Calculated properties

* CoSi2(111) (bare, Si-Co-Si termination), surface Co atom (bonded to H and 7 Si, and to B of the adsorbate; 0.4 Å below the adsorbate-free surface's top heavy atom) beside intact adsorbed BH3, adsorbed at a surface density of 0.91 × 10¹⁴ per cm²: r2SCAN+rVV10 internuclear distance of the cobalt-hydrogen bond 1.58 angstrom, length of the shortest cobalt–silicon bond 2.28 angstrom, maximum bond distance r_max(Co–Si) 2.45 angstrom, distance from surface Co to the bonded B atom of the adsorbate 2.29 angstrom